Calculated properties

- hydroxylated m-ZrO2(-111) slab with 4.5 bridge-bonded OH per nm² of surface, surface Zr atom (bonded to 6 O, and to N of the adsorbate; 1.3 Å below the adsorbate-free surface's top heavy atom) beside the adsorbed product of the step O-H* + O-Zr(NMe2)3* → (O)2Zr(NMe2)2* + HNMe2 (earlier: Zr(NMe2)4 binds at O-H and loses NMe2 as HNMe2), coverage 0.75 × 10¹⁴ cm⁻²: HSE06 ΔSCF on r2SCAN+rVV10 geometries (remark: its lab check passed, but had no case like this; the product may have lower forms; less sure for a transition metal in a compound) ΔBE(Zr 3d5/2) vs. the substrate peak -0.12 eV
- (10-10) surface of AlN with one NH2 group bound to each outermost aluminum atom and one hydrogen atom to each outermost nitrogen atom, Zr atom (bonded to 4 Cl, and to 2 N of the surface) of intact adsorbed ZrCl4, coverage 1.08 × 10¹⁴ cm⁻²: HSE06 ΔSCF on r2SCAN+rVV10 geometries (remark: not checked against measurements; less sure for a transition metal in a compound) shift in Zr 3d5/2 core ionisation energy relative to zirconium attached to 4 Cl in ZrCl4 gas -3.15 eV
- amorphous Ta2O5 with a surface OH density of 4.7 nm⁻², Zr atom (in C9H24N3Zr; bonded to 3 N, and to 2 O of the surface) of the adsorbed product of the step O-H* + Zr(NEtMe)4 → O-Zr(NEtMe)3* + HNEtMe, coverage 0.79 × 10¹⁴ cm⁻²: r2SCAN ΔSCF on r2SCAN+rVV10 geometries (remark: not checked against measurements; one small patch, and a learned potential made the glass; the surface is metastable, as it has a lower form; the product may have lower forms; less sure for a transition metal in a compound) core-level Zr 3d5/2 binding-energy shift (relative to Zr bonded to 4 N in gaseous Zr(NEtMe)4) 0.16 eV, initial-state part of the Zr 3d5/2 shift (relative to Zr bonded to 4 N in gaseous Zr(NEtMe)4) 0.93 eV, final-state (screening) part of the Zr 3d5/2 shift (relative to Zr bonded to 4 N in gaseous Zr(NEtMe)4) -0.77 eV
- clean (001)-oriented monoclinic HfO2 surface, Zr atom (bonded to 4 Cl, and to 2 O of the surface) of intact adsorbed ZrCl4, coverage 0.95 × 10¹⁴ cm⁻²: PBEsol ΔSCF on r2SCAN+rVV10 geometries (remark: not checked against measurements; the surface is metastable, as it has a lower form; partly dissociated, with a bond stretched by over 18%; a bond of the surface opens; less sure for a transition metal in a compound) shift in Zr 3d5/2 core ionisation energy relative to zirconium attached to 4 Cl in ZrCl4 gas -1.75 eV
- bare Al(111), Zr atom (bonded to 4 N, and to 2 Al of the surface) of intact adsorbed Zr(NMe2)4, coverage 0.91 per nm²: PBEsol ΔSCF on r2SCAN+rVV10 geometries (remark: not checked against measurements; less sure for a transition metal in a compound) core-level Zr 3d5/2 binding-energy shift (relative to Zr bonded to 4 N in gaseous Zr(NMe2)4, after adding the adsorbate-free surface's work function) -0.64 eV
- clean (100)-oriented TiN surface, Zr atom (in C6H18N3Zr; bonded to 3 N, and to N of the surface) of the adsorbed product of the step Zr(NMe2)4 → Zr(NMe2)3* + NMe2*, coverage 0.86 × 10¹⁴ cm⁻²: RPBE ΔSCF on r2SCAN+rVV10 geometries (remark: not checked against measurements; the program warned about the relaxation's electronic state; the product may have lower forms; less sure for a transition metal in a compound) core-level Zr 3d5/2 binding-energy shift (relative to Zr bonded to 4 N in gaseous Zr(NMe2)4, after adding the adsorbate-free surface's work function) -2.45 eV